- Al5Cu4Rh (110) surface (space group P4/m, #83), 9.3 Å film: DFT-PBEsol surface formation energy 1.71 J/m²
- YPd2Si2 (space group I4/mmm), (100) surface, 12.3 Å film: DFT-HSE06 (remark: doubtful: it includes the strain energy of another functional's geometry) surface formation energy 1.71 J/m²
- Pd5Rh (010) surface (space group Cmmm, #65), 5.8 Å film: WC (remark: doubtful: it includes the strain energy of another functional's geometry) surface formation energy 1.86 J/m²
- CaCdPH (space group P63mc), (11-20) surface, 10.5 Å film: DFT-r2SCAN surface formation energy 0.76 J/m²
- AuSnBi (space group F-43m), (110) surface, 4.8 Å film: r2SCAN+SOC surface formation energy 0.30 J/m²
- lead(IV) sulfide (110) surface (space group Pa-3, #205), 9.7 Å film: PET-MAD-S 1.6 (machine-learned potential) surface formation energy 0.29 J/m²
- BrCl3Cs2Sn (100) surface (space group I4mm, #107), 13.7 Å film: DFT-HSE06 surface formation energy 0.09 J/m²
- Zr2Rh2Au (space group P4/mbm), (100) surface, 3.7 Å film: r2SCAN+SOC surface formation energy 1.88 J/m²
- SrNiCu2 (space group R-3m), (10-10) surface, 3.6 Å film: r2SCAN+rVV10 surface formation energy 1.53 J/m²
- In4SbSe3 (100) surface (space group I4/mmm, #139), 8.8 Å film: DFT-PBEsol surface formation energy 0.35 J/m²
- Al2As5BIn2 (11-20) surface (space group R3m, #160), 4.0 Å film: HISS (remark: doubtful: it includes the strain energy of another functional's geometry) surface formation energy 0.41 J/m²
- ordered Cs0.2Rb0.8Br (100) surface (space group Immm, #71), 9.8 Å film: SCAN+rVV10 (remark: doubtful: it includes the strain energy of another functional's geometry) surface formation energy 0.26 J/m²
- CuHfIrSc (110) surface (space group F-43m, #216), 11.4 Å film: DFT-r2SCAN surface formation energy 1.60 J/m²
- Ca2Hf3O8 (110) surface (space group C2/m, #12), 10.9 Å film: N12 (remark: doubtful: it includes the strain energy of another functional's geometry) surface formation energy 1.07 J/m²
- Ag2V3 (110) surface (space group I4/mmm, #139), 4.2 Å film: BLYP (remark: doubtful: it includes the strain energy of another functional's geometry) surface formation energy 1.23 J/m²
- AgAlCu2 (110) surface (space group P4mm, #99), 6.5 Å film: DFT-HSE06 (remark: doubtful: it includes the strain energy of another functional's geometry) surface formation energy 1.13 J/m²
- BiNiSn6 (110) surface (space group C2/m, #12), 10.3 Å film: DFT-HSE06 (remark: doubtful: it includes the strain energy of another functional's geometry) surface formation energy 0.52 J/m²
- Cs2SbTl (100) surface (space group Imm2, #44), 9.2 Å film: PBEsol+D3(BJ) (remark: doubtful: it includes the strain energy of another functional's geometry) surface formation energy 0.36 J/m²
- GaNiZr4 (101) surface (space group P4/mcc, #124), 8.2 Å film: r2SCAN+rVV10 surface formation energy 1.97 J/m²
- Cu2HfSe2Te (110) surface (space group C2/m, #12), 3.8 Å film: PET-OMat-S (machine-learned potential) surface formation energy 0.32 J/m²
- Pd3Ti2 (100) surface (space group Cmcm, #63), 21.1 Å film: vdW-DF2 (remark: doubtful: it includes the strain energy of another functional's geometry) surface formation energy 1.12 J/m²
- CSc4Sn2 (001) surface (space group I4/mmm, #139), 7.4 Å film: DFT-r2SCAN surface formation energy 0.67 J/m²
- Br2Cl4Cs2Sn (100) surface (space group I4/mmm, #139), 3.8 Å film: DFT-PBEsol surface formation energy 0.11 J/m²
- Al3Pd (100) surface (space group Pnma, #62), 6.7 Å film: DFT-PBEsol surface formation energy 1.29 J/m²
- Cl6ReTl2 (111) surface (space group Fm-3m, #225), 11.2 Å film: PET-OMat-S (machine-learned potential) (remark: not the ground state) surface formation energy 0.03 J/m²
- PTe2Y3 (10-10) surface (space group P-3m1, #164), 3.6 Å film: PET-OMat-S (machine-learned potential) surface formation energy 0.88 J/m²
- Co4Ga5Rh (110) surface (space group P4/mmm, #123), 8.2 Å film: PET-OMat-S (machine-learned potential) surface formation energy 1.27 J/m²
- CdRb2SnTe4 (100) surface (space group I-42m, #121), 8.8 Å film: HISS (remark: doubtful: it includes the strain energy of another functional's geometry) surface formation energy 0.16 J/m²
- Bi2MgZr6 (10-10) surface (space group P-62m, #189), 6.7 Å film: DFT-r2SCAN surface formation energy 1.44 J/m²
- LaCuS2 (space group P3m1), (11-20) surface, 10.1 Å film: r2SCAN+rVV10 surface formation energy 0.68 J/m²
- Co4Ge4Sn2Y (001) surface (space group I-42m, #121), 4.2 Å film: DFT (LDA) (remark: doubtful: it includes the strain energy of another functional's geometry) surface formation energy 1.82 J/m²
- CaGe2Zn3 (001) surface (space group C2/m, #12), 13.5 Å film: r2SCAN+SOC (remark: doubtful: it includes the strain energy of another functional's geometry) surface formation energy 0.66 J/m²